Calculated properties

1. amorphous 2:2:1 indium-gallium-zinc oxide, In atom (bonded to 6 O; 3.20 Å from the defect) at interstitial H (charge +1; as a hydroxyl; nearest metals In at 2.6 Å, Ga at 2.6 Å, In at 2.7 Å, Ga at 2.7 Å and Ga at 3.0 Å): DFT-r2SCAN (remark: not checked against measurements; a learned potential made the glass; without the cell's charged background, about 0.2 eV higher per unit of positive charge; with the core hole its sign may differ) In 1s binding energy shift without final-state effects, relative to the In average in the defect-free film 0.16 eV, ΔEB(In 1s, initial state) with respect to the same site in the defect-free cell 0.21 eV
2. In2O3 (amorphous), In atom (neighbours O at 2.08, 2.09, 2.14, 2.18 and 2.20 Å; nearest metal In at 3.16 Å; 2.32 Å from the defect) at an O vacancy (charge +2; the missing O was bonded to 4 In; nearest metals In at 2.3 Å, In at 2.5 Å, In at 2.5 Å, In at 2.6 Å and In at 3.1 Å): DFT-r2SCAN (remark: not checked against measurements; a learned potential made the glass; without the cell's charged background, about 0.2 eV higher per unit of positive charge; with the core hole its sign may differ) In 1s binding energy shift without final-state effects, relative to the In average in the defect-free film 0.22 eV, ΔEB(In 1s, initial state) with respect to the same site in the defect-free cell 0.82 eV
3. InGaZnO4 (amorphous), In atom (bonded to 5 O; 2.75 Å from the defect) at interstitial H (charge -1; as H on metal; nearest metals In at 1.8 Å, Zn at 2.0 Å, In at 2.2 Å, In at 2.7 Å and Zn at 2.8 Å): DFT-r2SCAN (remark: not checked against measurements; a learned potential made the glass; usually not the lowest form at this charge; without the cell's charged background, about 0.2 eV higher per unit of positive charge; with the core hole its sign may differ) In 1s binding energy shift without final-state effects, relative to the In average in the defect-free film -0.15 eV, ΔEB(In 1s, initial state) with respect to the same site in the defect-free cell 0.05 eV
4. amorphous In-Ga-Zn oxide (In:Ga:Zn = 4:1:1), In atom (bonded to 6 O; 2.62 Å from the defect) at interstitial H (charge -1; as a hydroxyl; nearest metals Zn at 2.2 Å, In at 2.4 Å, In at 2.6 Å, Ga at 2.7 Å and Zn at 3.2 Å): DFT-r2SCAN (remark: not checked against measurements; a learned potential made the glass; the structure isn't a minimum in HSE06; metals trap two of the electrons, and in HSE06 such forms are almost never as stable as charge +1; includes a lasting rearrangement of the glass; without the cell's charged background, about 0.2 eV higher per unit of positive charge; with the core hole its sign may differ) In 1s binding energy shift without final-state effects, relative to the In average in the defect-free film 0.08 eV, ΔEB(In 1s, initial state) with respect to the same site in the defect-free cell 0.27 eV
5. amorphous In-Ga-Zn oxide (In:Ga:Zn = 3:1:2), In atom (with a share of the trapped electrons; neighbours O at 2.14, 2.15, 2.19, 2.25 and 2.41 Å; nearest metal In at 2.85 Å; 1.7 Å from the defect) at an O vacancy (charge 0; the missing O was bonded to 2 In, 1 Ga and 1 Zn; nearest metals In at 1.5 Å, In at 1.7 Å, Ga at 2.3 Å, Zn at 2.9 Å and Ga at 3.4 Å): DFT-r2SCAN (remark: not checked against measurements; a learned potential made the glass; includes a lasting rearrangement of the glass; with the core hole its sign may differ) In 1s binding energy shift without final-state effects, relative to the In average in the defect-free film 0.11 eV, ΔEB(In 1s, initial state) with respect to the same site in the defect-free cell 0.35 eV
6. amorphous 1:3:2 indium-gallium-zinc oxide, In atom (with a share of the trapped electrons; neighbours O at 2.05, 2.23, 2.37 and 2.63 Å; nearest metal In at 2.90 Å; 1.44 Å from the defect) at an O vacancy holding one H (charge -1; as H on metal; the missing O was bonded to 2 In and 1 Ga; nearest metals In at 1.4 Å, In at 1.8 Å, Ga at 2.3 Å, Zn at 3.4 Å and Zn at 3.4 Å): DFT-r2SCAN (remark: not checked against measurements; a learned potential made the glass; metals trap two of the electrons, and in HSE06 such forms are almost never as stable as charge +1; without the cell's charged background, about 0.2 eV higher per unit of positive charge; with the core hole its sign may differ) In 1s binding energy shift without final-state effects, relative to the In average in the defect-free film 0.23 eV, ΔEB(In 1s, initial state) with respect to the same site in the defect-free cell 0.31 eV
7. indium zinc oxide (amorphous, 5 In per 1 Zn), In atom (bonded to 5 O and 1 H; to 5 O without the defect; 2.06 Å from the defect) at an O vacancy holding two H (charge 0; as two H on metals; the missing O was bonded to 3 In; nearest metals In at 2.0 Å, In at 2.1 Å, In at 2.3 Å, In at 2.8 Å and In at 3.3 Å): DFT-r2SCAN (remark: not checked against measurements; a learned potential made the glass; with the core hole its sign may differ) In 1s binding energy shift without final-state effects, relative to the In average in the defect-free film 0.10 eV, ΔEB(In 1s, initial state) with respect to the same site in the defect-free cell -0.01 eV
8. amorphous In-Ga-Zn oxide (In:Ga:Zn = 1:1:4), In atom (bonded to 5 O; to 6 O without the defect; 3.83 Å from the defect) at an O vacancy holding two H (charge 0; as two H on metals; the missing O was bonded to 1 Ga and 2 Zn; nearest metals Zn at 1.8 Å, Zn at 1.9 Å, Ga at 2.4 Å, Zn at 3.3 Å and Ga at 3.3 Å): DFT-r2SCAN (remark: not checked against measurements; a learned potential made the glass; with the core hole its sign may differ) In 1s binding energy shift without final-state effects, relative to the In average in the defect-free film 0.08 eV, ΔEB(In 1s, initial state) with respect to the same site in the defect-free cell 0.08 eV